LAK on r2SCAN geometries run on InGaZnO₄ quenched into the amorphous state at 270 K ps⁻¹, O atom (bonded to 2 In and 2 Zn; 3.92 Å from the defect) at interstitial H (charge -1; as H on metal; nearest metals Ga at 1.7 Å, Ga at 1.8 Å, Ga at 2.5 Å, In at 2.8 Å and Ga at 3.2 Å) (remark: such values missed their lab check; a learned potential made the glass; usually not the lowest form at this charge; includes a lasting rearrangement of the glass; the sign means little, as η is near 1) finished: quadrupole coupling C_Q of ¹⁷O = -2.07 MHz